DFT results

Within HSE06 hybrid DFT, a complex of Hf-site Ta and Hf-site In in baddeleyite-type HfO2 (charge +1, spin 1/2, about C1 symmetry, nucleus: O with 3 Hf at 2.03 to 2.16 Å, 2.74 Å from the atom with the most spin) is found to have a smallest-magnitude principal value of the ¹⁷O hyperfine tensor of 0.66 MHz, a ¹⁷O principal hyperfine coupling constant (middle by magnitude) of 1.09 MHz, a largest-magnitude principal value of the ¹⁷O hyperfine tensor of -30.6 MHz and a core contribution to the ¹⁷O Fermi contact term of 8.83 MHz.